First-principles data

Formula  Symmetry  System  Theory  Remark  Lattice thermal conductivity at 300 K (with only the defect's force-constant change) [W/(m K)]
4H-SiC  P63mc  Mg on Si's site, 4H polytype, quasi-cubic (k) Si site, charge -2, no free-carrier scattering, 1e20 defects/cm³, averaged over directions  r2SCAN + T-matrix and Boltzmann transport  this method missed its lab check on dopants that give free carriers; the defect's scattering is probably a little low  287